Simulation summary

HSEsol run on Zn7Sn8BiAs16 (zinc tin bismuth arsenide) (P1) finished: magnetic moment = 0.00 μB per atom
r2SCAN run on PuPdAl intermetallic (Imma) finished: magnetic moment = 0.00 μB per atom
r2SCAN run on 1T-Se2V (remark: the magnetic order is undecided) finished: magnetic moment = 0.36 μB per atom
r2SCAN run on Co15Ga16 intermetallic (Fm-3m) finished: magnetic moment = 0.02 μB per atom
r2SCAN+rVV10 run on Nd3Au3Bi4 intermetallic (I-43d) (remark: 4f moments left out) finished: magnetic moment = 0.00 μB per atom
HSE06 run on Ga3AlO6 (gallium aluminum oxide) (Cm) finished: magnetic moment = 0.00 μB per atom
HSE06 run on La3YO6 (lanthanum yttrium oxide) (R-3) finished: magnetic moment = 0.00 μB per atom
r2SCAN run on Ti5Ta2Nb5 intermetallic (C2/m) (remark: the magnetic order is undecided) finished: magnetic moment = 0.00 μB per atom
r2SCAN run on HfZr3O (hafnium zirconium oxide) (R-3) finished: magnetic moment = 0.00 μB per atom
r2SCAN+rVV10 run on Sc2Zr3O9 (scandium zirconium oxide) (C2/m) finished: magnetic moment = 0.00 μB per atom
r2SCAN+rVV10 run on In2AsP (P-4m2) finished: magnetic moment = 0.00 μB per atom
r2SCAN run on Eu3InN (europium indium nitride) (Pm-3m) finished: magnetic moment = 4.26 μB per atom
r2SCAN run on Bi2InO5 (Pnma) finished: magnetic moment = 0.00 μB per atom
r2SCAN run on MgCd2Zn2S5 (magnesium cadmium zinc sulfide) (I-4m2) finished: magnetic moment = 0.00 μB per atom
r2SCAN run on Ti2Cu (I4/mmm) finished: magnetic moment = 0.00 μB per atom
r2SCAN run on DyGa2 intermetallic (P6/mmm) (remark: 4f moments left out) finished: magnetic moment = 0.00 μB per atom
r2SCAN run on Ba24CGe7O40 (I-4m2) finished: magnetic moment = 0.00 μB per atom
r2SCAN run on ZrFe3 (P63/mmc) finished: magnetic moment = 1.63 μB per atom
r2SCAN run on CaCuZnGe2 (I-4m2) finished: magnetic moment = 0.00 μB per atom
HSE06+D3 run on Ga2Se5 (gallium selenide) (C2/m) finished: magnetic moment = 0.00 μB per atom
r2SCAN run on NiPdSn2 intermetallic (P21/m) finished: magnetic moment = 0.00 μB per atom
r2SCAN run on Hf2AuN (P63/mmc) finished: magnetic moment = 0.00 μB per atom
r2SCAN run on TaCuGe24Si32P6 (P1) finished: magnetic moment = 0.00 μB per atom
r2SCAN+rVV10 run on YInSe2 (yttrium indium selenide) (R-3m) finished: magnetic moment = 0.00 μB per atom
HSEsol run on MgCd2O3 (magnesium cadmium oxide) (P-3m1) finished: magnetic moment = 0.00 μB per atom
r2SCAN run on CdNa2O4Si (Pc) finished: magnetic moment = 0.00 μB per atom
r2SCAN run on Y5ZrN6 (C2/m) finished: magnetic moment = 0.00 μB per atom
r2SCANh run on Bi6O12Te (R-3) finished: magnetic moment = 0.00 μB per atom
HSEsol run on TaNbO4 (tantalum niobium oxide) (C2/m) finished: magnetic moment = 0.00 μB per atom
optB86b-vdW run on Y3C (yttrium carbide) (C2/m) finished: magnetic moment = 0.00 μB per atom
r2SCANh run on UV2O6 (P-31m) finished: magnetic moment = 0.44 μB per atom
r2SCAN+rVV10 run on ClO2SbZn (P21/c) finished: magnetic moment = 0.00 μB per atom